{"compound": "Cs2MnAuF8", "space_group": "C2/m", "method": "r²SCAN+U+rVV10", "formation energy per atom [eV per atom]": -2.44}
{"compound": "LiRh3B", "space_group": "Pm-3m", "method": "r2SCAN", "cell volume per atom [Å3/atom]": 13.2}
{"compound": "EuWON2", "space_group": "P4/mmm", "method": "r2SCAN", "density ρ [g cm⁻³]": 10.16, "cohesive energy E_c [eV per atom]": 6.08, "total density of states (TDOS) at E_F [per eV per atom]": 0.62}
{"compound": "Rb2HgTe2", "space_group": "Ibam", "system": "gap: HSE06, wavelength: 589, thickness: 500", "method": "HSE06, changed by as much as spin-orbit coupling changes PBE's", "calculated E_g^SOC [eV]": 1.86}
{"compound": "CaPd3Ge2", "space_group": "Imma", "method": "r2SCAN", "magnetic moment [μB per atom]": 0.00}
{"compound": "Nd2Co2SiC", "space_group": "Immm", "method": "PBE", "shear modulus [GPa]": 37, "Young's modulus [GPa]": 100}
{"compound": "NaMoO3", "space_group": "P-1", "method": "r²SCAN+U", "formation energy per atom [eV per atom]": -2.05}
{"compound": "CrNbCl6", "space_group": "C2", "method": "r²SCAN+U+rVV10", "remark": "the magnetic order is undecided", "magnetic moment [μB per atom]": 0.62}